First-principles data

| Crystal | System | Theory | Remark | Smallest-magnitude principal value of the ¹⁷⁷Hf hyperfine tensor [MHz] | Intermediate-magnitude principal value of the ¹⁷⁷Hf hyperfine tensor [MHz] | ¹⁷⁷Hf principal hyperfine coupling constant (largest in magnitude) [MHz] |
|---|---|---|---|---|---|---|
| monoclinic hafnium oxide | (Mg_Hf + Nb_Hf) complex, charge -2, spin 1/2, about C1 symmetry, nucleus: Hf with 7 O at 2.06 to 2.27 Å, 3.28 Å from the atom with the most spin | HSE06 hybrid DFT | hardly checked against measurements for such a metal; the isotropic part lacks core polarization | 9.28 | 9.66 | 10.3 |